Simulation summary

Formula & Space group & System & Functional & Result \\
\hline
L12 Pd$_{3}$Pt & - & -3% biaxial strain parallel to (001), zero out-of-plane strain & r²SCAN & lowest optical phonon frequency at Γ (imaginary shown as negative) 147.9 cm⁻¹ \\
CsKIn2Pb2 & P4mm & +3.38% shear strain between [100] and [001] & r²SCAN & mean NN distance 3.305 angstrom; minimum distance from In to its nearest neighbors 3.090 angstrom; largest In–ligand distance in the first coordination shell 3.144 angstrom \\
AlNi$_{4}$Sc & Cmmm & - & HSE03 & calculated energy gap 0.00 eV \\
GaInLi$_{2}$Se$_{4}$ & I-4 & uniaxial strain ∥ [001]: +3% & DD-r2SCANH & calculated smallest direct gap 3.400 eV \\